Computed values

conversion of H2O2 and Si(SiH3)4 to H2O and Si(SiH3)3(OSiH3) in an aqueous medium, undissociated solutes at 1 mol L⁻¹ in pure water, no explicit solvent molecules by PBE0-D3(BJ)/SMD//B3LYP-D4 (remark: checked against only a few measurements) -> reaction Gibbs energy ΔrG at 25 °C -438.6 kJ mol⁻¹
conversion of H2O and Ga(OH)2(NH2)(H2O) to NH3 and Ga(OH)3(H2O) in an aqueous medium, undissociated solutes at 1 mol L⁻¹ in pure water, no explicit solvent molecules by ωB97M-V/C-PCM//B3LYP-D4 (remark: checked against only a few measurements) -> reaction Gibbs energy ΔrG at 25 °C 37.9 kJ mol⁻¹
conversion of H2O and SiF(OH)2(OSiF3) to SiF3(OH) and SiF(OH)3 in an aqueous medium, undissociated solutes at 1 mol L⁻¹ in pure water, no explicit solvent molecules by LC-ωPBE-D3(BJ)/SMD//B3LYP-D4 (remark: checked against only a few measurements) -> reaction Gibbs energy ΔrG at 25 °C -2.7 kJ mol⁻¹
Si(CH3)3(OSi(OH)3) + HF → SiF(CH3)3 + Si(OH)4 (in water), undissociated solutes at 1 mol L⁻¹ in pure water, no explicit solvent molecules by PBE0-D3(BJ)/SMD//B3LYP-D4 (remark: checked against only a few measurements; the continuum hydrates HF too weakly) -> reaction Gibbs energy ΔrG at 25 °C -36.5 kJ mol⁻¹
aqueous reaction H11N7Si4 (SMILES N[Si]12N[SiH]3N[SiH](N[SiH](N3)N1)N2) + H2O → H13N7OSi4 (SMILES N[SiH]1N[SiH]2N[SiH](N1)N[Si](N)(O)N2), undissociated solutes at 1 mol L⁻¹ in pure water, no explicit solvent molecules by LC-ωPBE-D3(BJ)/SMD//B3LYP-D4 (remark: checked against only a few measurements) -> reaction Gibbs energy ΔrG at 25 °C -79.4 kJ mol⁻¹
aqueous-phase reaction of H3PO4 with GaCl2(SbH2)(H2O) to form P(O)(OH)2(OGaCl2(H2O)) and SbH3, undissociated solutes at 1 mol L⁻¹ in pure water, no explicit solvent molecules by ωB97M-V/C-PCM//B3LYP-D4 (remark: checked against only a few measurements) -> reaction Gibbs energy ΔrG at 25 °C -25.6 kJ mol⁻¹
reaction in water with H2O2 and W(O)2(OH)(OW(O)2(OH)) as reactants and W(O)2(OH)2 and W(O)2(OH)(OOH) as products, undissociated solutes at 1 mol L⁻¹ in pure water, no explicit solvent molecules by ωB97M-V/C-PCM//B3LYP-D4 (remark: checked against only a few measurements) -> reaction Gibbs energy ΔrG at 25 °C 10.6 kJ mol⁻¹
aqueous [Si(OH)3(BH3)]⁻ → [BH4]⁻ conversion by H2O with release of Si(OH)4, undissociated solutes at 1 mol L⁻¹ in pure water, no explicit solvent molecules by DLPNO-CCSD(T)/CBS//B3LYP-D4 plus ωB97M-V/SMD solvation (remark: checked against only a few measurements) -> reaction Gibbs energy ΔrG at 25 °C -108.7 kJ mol⁻¹